Computed values

Calculations on CH3CHCH* → CH3CCH* + H* on Ru(0001) with rev-vdW-DF2 yield a transition-state C–H bond length for the bond being broken of 1.53 Å, an absolute value of the transition-state imaginary frequency, frozen slab of 750 cm-1, a Q_ads^TS (Bader, net) of -0.46 e and a ZPE(TS) − ZPE(reactant state) of -0.11 eV. Calculations on the reaction Si-H + H2 → Si-H + H2 of one molecule with one Si-H bond in Si40C44H60 model of a-SiC:H at 42 at% H (at one 1.5 Å bond picked as typical, with the attacked Si bonded to 1 H and 3 C, and the leaving H to 1 Si) with PBE0-D3(BJ) on r²SCAN+rVV10 geometries (remark: the same calculation in r2SCAN+rVV10 missed its lab check on reaction energies; the glass is a bond-switching model; an exchange, so it measures only a rearrangement of the glass) yield a reaction energy E_rxn (w.r.t. the isolated molecule and bare glass, by-product outgassed, negative if downhill) of 0.00 eV. Calculations on an Al atom (bonded to 3 C, and to O of the surface) of intact adsorbed AlEt3 on pristine monoclinic HfO2(-111) (coverage 0.76 per nm²) with PBEsol ΔSCF on r²SCAN+rVV10 geometries (remark: its lab check passed, but had no case like this; its calibration, in a metal, may not carry over) yield an Al 2p3/2 binding energy (referenced to the vacuum level of the adsorbate-free surface, calibrated to one measured line) of 77.30 eV. Calculations on the gas-phase reaction WF6 + cyclo[OSiH2OSiH2] → W(OSiH2OSiH2F)F5 (second reactant: a molecular model of a siloxane ring of two Si; surface modeled: silica) with transition-state theory with Eckart tunneling on r²SCAN-D4//ωB97X-D3(BJ) (remark: not checked against measurements; overstated, as the saddle lies below the reactants) yield a log10 of the high-pressure-limit rate constant (cm³ molecule⁻¹ s⁻¹) at 100 °C of -14.0, a log10 of the high-pressure-limit rate constant (cm³ molecule⁻¹ s⁻¹) at 200 °C of -14.1, a log10 of the high-pressure-limit rate constant (cm³ molecule⁻¹ s⁻¹) at 300 °C of -14.1 and a log10 of the high-pressure-limit rate constant (cm³ molecule⁻¹ s⁻¹) at 400 °C of -14.1. With RPBE at r²SCAN's lattice, we obtain for nitrogen at the oxygen position next to hydrogen in an interstitial position (N_{O}–H_{i}) in monoclinic O2Zr (charge 0, at a 3-fold site of O, C1 symmetry, local vibrational mode: the highest of 2, mainly a stretch of N-H) a harmonic vibrational frequency of 3338 cm-1. With ωB97M-V//ωB97X-D3(BJ), we obtain for the gas-phase dissociation ZnEt(NHtBu)⁺ → ZnEt⁺ + NHtBu (remark: not checked against measurements) an energy of dissociation at 0 K of 2.71 eV. With r²SCAN+rVV10//PBE0-D3(BJ), we obtain for the gas-phase reaction CH3C(O)NCH2 → CH2CO + CH2NH (remark: not checked against measurements) a reaction enthalpy at 298 K of 122.8 kJ mol⁻¹. Calculations on an O atom (bonded to 1 Ga and 3 Zn; 3.25 Å from the defect) at an O vacancy (charge +2; the missing O was bonded to 4 Zn; nearest metals Zn at 2.1 Å, Zn at 2.4 Å, Zn at 2.5 Å, Zn at 2.9 Å and Ga at 3.0 Å) in amorphous Ga-Zn-O with Ga:Zn = 1:2 with HSE06 on r²SCAN geometries (remark: such values missed their lab check; a learned potential made the glass; includes a lasting rearrangement of the glass) yield a ¹⁷O NMR quadrupolar coupling parameter C_Q of 3.09 MHz. With ωB97X-D3(BJ), we obtain for the gas-phase ligand-exchange reaction IrF6 + BCl3 → IrClF5 + BCl2F a transition-state entropy at 298 K and 1 bar (relative to the separated reactants, quartet path, step 1 of 2) of -131.4 J/(mol K) and a zero-point contribution to the transition-state enthalpy (relative to the separated reactants, quartet path, step 1 of 2) of -1.2 kJ/mol. Calculations on the asymmetric 54.0° grain boundary (-2 -11 8)/(-4 -1 2) (Σ63) in fcc Ir with LAK + Landauer transport (remark: the same calculation in r2SCAN missed its lab check; a lower structure may exist) yield a Sharvin-corrected specific resistance of 0.661 fΩ m², a mean electron reflection probability of 56.9 % and a conductance per area from the Landauer formula of 0.8603 ×10¹⁵ S/m². With LAK on r²SCAN geometries, we obtain for an O atom (bonded to 2 In and 2 Zn; 3.55 Å from the defect) at an O vacancy (charge +2; the missing O was bonded to 1 In, 1 Ga and 1 Zn; nearest metals Zn at 2.3 Å, In at 3.3 Å, Ga at 3.3 Å and In at 3.6 Å) in amorphous InGaZnO4 with a low mass density of 4.75 g cm⁻³ (remark: such values missed their lab check; a learned potential made the glass) a ¹⁷O NMR quadrupolar coupling parameter C_Q of -1.18 MHz. With HISS, we obtain for oxygen interstitial close to the amorphous HfO2/amorphous In3GaZn2O8 interface (1.8 Å into the amorphous In3GaZn2O8 from interface 1, bonded to 1 Hf + 1 In + 1 O at charge +2, bonded to 2 Hf + 1 Zn at charge -2) (remark: one site in one model; the glass itself may hold the carrier; its depth differs with its charge; the same calculation in HSE06 missed its lab check) a thermodynamic transition level ε(+1/0) relative to the valence band maximum of amorphous In3GaZn2O8 of 0.57 eV. Calculations on a (111) superlattice of perovskite SrTiO3 and CaTiO3 (1 and 1 cation planes in turn, stress-free, space group Pmn21, pseudocubic axes a ≤ b ≤ c, single domain at 0 K and fixed strain) with r²SCAN+rVV10 with PBEsol's Born charges and ε∞ (remark: this method missed its lab check; the cell is polar, so this may be a frozen ferroelectric's response; omits the quantum motion that keeps real SrTiO3 non-polar) yield a cross-plane relative permittivity εr between applied fields of ±1 MV/cm of 222, a polarization induced by 1 MV/cm (normal to the layers, in the stiffer sense) of 12.29 μC/cm², an energy density stored at 1 MV/cm (normal to the layers, in the stiffer sense) of 4.84 J/cm³, a polarization induced by 1 MV/cm (normal to the layers, in the softer sense) of 26.83 μC/cm² and an energy density stored at 1 MV/cm (normal to the layers, in the softer sense) of 14.17 J/cm³. Calculations on the removal of one nitrogen atom from an isolated H2CN molecule to leave CH2 (parent molecule: methaniminyl radical) with B2GP-PLYP-D3(BJ)//ωB97X-D3(BJ) (remark: not checked against measurements) yield a BDE(0 K) of 6.30 eV. Calculations on thermal atomic layer deposition of Rh on Rh(111) from RhH(CO)4 and H2, with RhH(CO)4 dosed first (doses: 10 Pa for 2 s then 100 Pa for 10 s, with 5 s purges) with a mean-field microkinetic model on optB88-vdW//rev-vdW-DF2 (worse than guessing on published processes) (remark: this model missed its lab check; the model has no sink for the precursor's carbon, so any that stays limits growth; unlimited, CVD-like growth from an endless supply of gas, with solid C favoured) yield a net areal density of Rh atoms added per cycle at 100 °C of 24 atoms/nm², a net areal density of Rh atoms added per cycle at 200 °C of 16000 atoms/nm² and a net areal density of Rh atoms added per cycle at 300 °C of 150000 atoms/nm². With r²SCAN ΔSCF, we obtain for an O atom (bonded to 2 Hf at 2.05 to 2.12 Å and 2 Ta at 2.27 to 2.49 Å; 1.8 Å into the monoclinic HfO2(001) from the electrode's outer plane) in a stack of m-phase HfO2(001) contacted on both sides by TaN(001) (remark: atoms' shifts narrowly missed their lab check; one small model of the interface; the stack has a lower, rebuilt form; the oxide's binding energies are probably too high) an O 1s BE (vs. EF, calibrated to one measured line) of 531.43 eV.